Computed values

tetragonal LiInO in P4/mmm, #123 by GGA-PBE -> formation enthalpy -1.1 eV/atom
rhombohedral AgNaClBr in R3m, #160 by r2SCAN meta-GGA -> formation enthalpy -1.3 eV/atom
monoclinic Ni4V4GeSi3 in Pm, #6 by WC (remark: doubtful: it includes the strain energy of another functional's geometry) -> formation enthalpy -0.6 eV/atom
monoclinic Mo2SeTe3 in P2_1/m, #11 by rev-vdW-DF2 -> formation enthalpy -0.3 eV/atom
orthorhombic In5P3As2 in Imm2, #44 by PET-OMAD-S+D3(BJ) (machine-learned potential) -> formation enthalpy -0.1 eV/atom
YScAlN3 in C2/c by GGA-PBEsol -> formation enthalpy -1.6 eV/atom
HfSiC2 in P63mc by PW91 -> formation enthalpy -0.1 eV/atom
tetragonal CuI2 in P4/mmm, #123 by PBE+D3(BJ) -> formation enthalpy -0.1 eV/atom
trigonal Ga3As2Sb in P3m1, #156 by PW91 (remark: doubtful: it includes the strain energy of another functional's geometry) -> formation enthalpy -0.3 eV/atom
orthorhombic Sn2Ni8ZrBa in Cmmm, #65 by RPBE (remark: doubtful: it includes the strain energy of another functional's geometry) -> formation enthalpy -0.1 eV/atom
tetragonal Zr2CaSrO6 in P4/mmm, #123 by GGA-PBE -> formation enthalpy -3.2 eV/atom
orthorhombic Cd2Mg2Se3Te in Pmm2, #25 by SevenNet-l3i5 (machine-learned potential) -> formation enthalpy -0.9 eV/atom
SnGeSeTe in P4/mmm by PET-OMat-S (machine-learned potential) -> formation enthalpy -0.2 eV/atom
AuVCGe in R3m by GGA-PBEsol -> formation enthalpy 0.9 eV/atom
Cr2Fe2C in P4/mmm by PET-OMat-S (machine-learned potential) -> formation enthalpy 0.1 eV/atom
TaNb2CN2 in P-6m2 by GGA-PBEsol -> formation enthalpy -1.0 eV/atom